formula; system; theory; remark; binding energy of the Mo 3d5/2 photoemission line (zero at the Fermi level, calibrated using one measured line) [eV]; Mo 3d5/2 BE shift from the substrate signal [eV]
Mo(110), with half a layer of O in threefold hollows (2×1); "surface Mo atom (bonded to 2 O and 10 Mo, and to Cl of the adsorbate; 1.1 Å below the adsorbate-free surface's top heavy atom) beside intact adsorbed HfCp2Cl2, coverage 0.89 per nm²"; PBEsol ΔSCF on r2SCAN+rVV10 geometries; its lab check passed, but had no case like this; 228.28; 0.38